DFT results

Calculations on Ba5Sb2O2 in No. 123 with HSE yield a computed band gap Eg of 0.88 eV.